Ir2Ni9Zn (space group P-3m1); DFT (r2SCAN); incompressibility: 225 GPa
Cu6GdLa17O36 (space group C2/m); r2SCAN+U (remark: the magnetic order is undecided); largest local moment: 6.88 Bohr magnetons; saturation magnetisation μ_0M_s: 0.09 T; magnetic energy difference ΔE = E_other − E_FM (lowest-energy other order): 0.0 meV per magnetic atom
Pd2Ta (space group I4/mmm); DFT (r2SCAN); elastic shear modulus: 64 GPa; Young's modulus: 176 GPa
Mg4SSeTe2 (space group I-42m); r2SCAN+rVV10; atomic volume: 28.5 Å3/atom